DFT results

Task: estimate the PBE+D3(BJ) result for Li<sub>2</sub>MgSn (P4/mmm).
Answer: density of electronic states g(E) within roughly 0.2 eV on either side of the Fermi level 0.248 states/eV per atom

Task: estimate the GFN1-xTB (tight binding) result for AlB<sub>5</sub>N<sub>6</sub> (P-62m) (uniaxial strain ∥ [1-100]: +3%).
Answer: E<sub>strained</sub> − E<sub>unstrained</sub> 14.83 meV atom⁻¹ and σ (uniaxial, tension positive) 15.36 GPa